Calculated properties

formula	space group	functional	computed electronic band gap [eV]
triclinic MnAl7Ti8N16 (manganese aluminum titanium nitride)	P-1	r²SCAN	0.0
tetragonal AgIn2AsS2	I-4m2	HSE06	0.8